Computed values

Tl2FePd3S6 [P-3m1]
functional: r2SCAN
ΘCW: -6.7 K

KIrH2Cl8 [P-1]
functional: r²SCAN+rVV10
EFG Vzz (Ir): 24.6 ×10²¹ V/m²
EFG asymmetry parameter η at the Ir site: 0.77

Pt₂Co [No. 63]
functional: r2SCAN
Im ε_inter at ħω = 0.5 eV: 95
Im ε_inter at ħω = 0.75 eV: 77
Im ε_inter at ħω = 1 eV: 55
Im ε_inter at ħω = 1.25 eV: 48
Im ε_inter at ħω = 1.5 eV: 45
Im ε_inter at ħω = 2 eV: 29

TiPbO₃ [No. 11]
functional: HSE06
calculated Eg^dir: 4.07 eV

CaNiPt3B [Cmmm]
functional: r2SCAN
EFG Vzz (Ni): -2.31 ×10²¹ V/m²
EFG Vzz (B): -0.31 ×10²¹ V/m²
EFG asymmetry parameter η at the B site: 0.52

MnSr₂AsO₆ [No. 87]
functional: r²SCAN with spin–orbit coupling
mL(Mn) with spins along the a direction: -0.004 μ_B

HfLi₂O₃ [No. 15], substitutional Nb impurity at the Hf site
functional: r²SCAN with HSE06 band edges
trap level Et − Ev (+/0): 4.43 eV
trap depth Ec − Et (+/0): 1.59 eV
trap level Et − Ev (0/−): 4.81 eV
trap depth Ec − Et (0/−): 1.21 eV
trap level Et − Ev (−/2−): 5.34 eV
trap depth Ec − Et (−/2−): 0.68 eV

InIr₂Ca₂ [No. 15]
functional: r2SCAN
size of the Ir NMR quadrupolar coupling CQ: 317 MHz
highest NQR transition frequency for Ir: 165 MHz

GaIrSr₃ [No. 59]
functional: r2SCAN
EFG Vzz (Ir): 10.5 ×10²¹ V/m²
EFG asymmetry parameter η at the Ir site: 0.71
size of the Ir NMR quadrupolar coupling CQ: 207 MHz
highest NQR transition frequency for Ir: 112 MHz

Mg2GaSbN4 [Pmn21], W on Sb's site, in equilibrium with the phases into which the crystal would decompose
functional: r²SCAN with HSE06 band edges
remark: further charges may be stable
formation energy at the VBM for charge state +1: -0.87 eV
formation energy at the VBM for charge state 0: 1.73 eV

Zn₅IrTi₂ [No. 55]
functional: r2SCAN
size of the Ir NMR quadrupolar coupling CQ: 272 MHz
highest NQR transition frequency for Ir: 151 MHz

Zn₂Au₄MgBa [No. 166]
functional: r2SCAN
size of the Mg NMR quadrupolar coupling CQ: 0.193 MHz
highest NQR transition frequency for Mg: 0.058 MHz

AlIr₂TaLa [No. 119], Mössbauer hyperfine parameters of 193Ir
functional: r2SCAN
Ir quadrupole splitting: 3.97 mm/s
EFG Vzz (Ir): 22.4 ×10²¹ V/m²
EFG asymmetry parameter η at the Ir site: 0.98

Zn₁₁AuHf [No. 12]
functional: r2SCAN
EFG asymmetry parameter η at the Hf site: 0.39
EFG Vzz (Au): 7.91 ×10²¹ V/m²
EFG asymmetry parameter η at the Au site: 0.77

Ir₂RhNi₃ [No. 70], Mössbauer hyperfine parameters of 193Ir
functional: r2SCAN
Ir quadrupole splitting: 0.11 mm/s
EFG Vzz (Ir): 0.63 ×10²¹ V/m²
EFG asymmetry parameter η at the Ir site: 0.97

CaCoIrAs2 [I-4m2], 193Ir Mössbauer spectrum
functional: r2SCAN
Ir quadrupole splitting: 0.54 mm/s
EFG Vzz (Ir): 3.47 ×10²¹ V/m²
EFG asymmetry parameter η at the Ir site: 0.32

GdClF₂ [No. 63]
functional: r²SCAN with spin–orbit coupling
anisotropy constant K: 0.098 MJ/m³
magnetic anisotropy energy (MAE): 0.040 meV per magnetic atom

CrCuCaTe₃ [No. 11]
functional: r²SCAN+rVV10
Neel temperature: 83 K

Si with an a-Al₂Ca₂O₅ overlayer
functional: r2SCAN
remark: a learned potential made the glass; this method failed its lab check
insulator density: 2.852 g/cc
high-frequency dielectric constant of the insulator: 2.837

MoSeTe/Bi₂Se₃ vdW heterojunction
functional: HSE06 with a spin-orbit shift
remark: unreliable, as it has next to no gap
calculated band gap Eg of Bi₂Se₃: 0.792 eV
calculated band gap Eg of MoSeTe: 1.592 eV

Sc₂CF₂ [No. 164], antisite C on the F sublattice, growth conditions giving the lowest defect formation energy
functional: r²SCAN+rVV10 with HSE06 band edges
remark: further charges may be stable
formation energy at the VBM for charge state +2: 0.41 eV

AuLaBaTe₃ [No. 62], Mössbauer hyperfine parameters of 197Au
functional: r²SCAN+rVV10
Au quadrupole splitting: -0.69 mm/s
EFG Vzz (Au): -6.21 ×10²¹ V/m²
EFG asymmetry parameter η at the Au site: 0.51

Sr2SnBiP [P21/m], electrons
functional: r²SCAN with spin–orbit coupling
remark: The undoped crystal's own electrons and holes change the coefficient by 10 μV/K or more up to 10¹⁸ per cm³ at 600 K and up to 10¹⁹ at 900 K, and the second set's often at heavier doping and lower temperature too. Those values hang on the gap, and on giving electrons and holes the same relaxation time. r2SCAN usually makes a gap too narrow. HSE06 gives these bands a gap of 0.40 eV
max. power factor/τ (Seebeck magnitude ≥ 100 μV/K, T = 900 K): 32 ×10¹⁰ W/(m K² s)

BaPtBi [Imma]
functional: r²SCAN+rVV10
EFG Vzz (Pt): -31.1 ×10²¹ V/m²
EFG asymmetry parameter η at the Pt site: 0.27

PdMnNiS₄ [No. 74]
functional: r²SCAN with spin–orbit coupling
Ni orbital magnetic moment (spin quantization axis along c): 0.030 μ_B
Mn orbital magnetic moment (spin quantization axis along c): 0.007 μ_B
Pd orbital magnetic moment (spin quantization axis along c): 0.002 μ_B
mL(Ni) with spins along the a direction: 0.021 μ_B
mL(Mn) with spins along the a direction: 0.005 μ_B

Ti₃₃.₃₃O₆₆.₆₇ glass, interstitial Pt, site average
functional: HSE06
remark: this method missed its lab check; a learned potential made the glass; often inside a band
vertical transition level (+3 → +4) relative to the valence band maximum: 0.07 eV
vertical (Franck–Condon) +3 → +4 transition level below the CBM: 4.17 eV

CuAgSb₂Se₄ [No. 5]
functional: r²SCAN+rVV10
per-axis rms displacement of Ag atoms from equilibrium at 298 K: 0.170 Å
per-axis rms displacement of Cu atoms from equilibrium at 298 K: 0.145 Å
per-axis rms displacement of Sb atoms from equilibrium at 298 K: 0.125 Å
per-axis rms displacement of Se atoms from equilibrium at 298 K: 0.123 Å

NbInO₄ [No. 12], substitutional Ni impurity at the Nb site, growth conditions giving the lowest defect formation energy
functional: r²SCAN with HSE06 band edges
remark: further charges may be stable
formation energy with the Fermi level at midgap: 3.52 eV

SnBS3 [P21/c]
functional: r²SCAN with spin–orbit coupling
undoped electrical conductivity over relaxation time at 900 K: 9.3e-05 ×10¹⁸ per Ω m s

Ir₃ScGe₇ [No. 167], Mössbauer hyperfine parameters of 193Ir
functional: r2SCAN
Ir quadrupole splitting: 1.09 mm/s
EFG Vzz (Ir): 6.77 ×10²¹ V/m²
EFG asymmetry parameter η at the Ir site: 0.53

AuCsCl₄ [No. 15], p-type transport
functional: r²SCAN with spin–orbit coupling
peak relaxation-time-normalized power factor at 600 K: 18 ×10¹⁰ W/(m K² s)

rhombohedral DyOF, F self-interstitial, growth conditions giving the lowest defect formation energy
functional: r²SCAN with HSE06 band edges
formation energy with the Fermi level at midgap: 0.27 eV